Computed values

AgCo₂F₆ (P-1) was studied in r²SCAN+U (remark: may be too low, without LO-TO splitting), where its phonon cut-off frequency ν_max equals 444 cm⁻¹.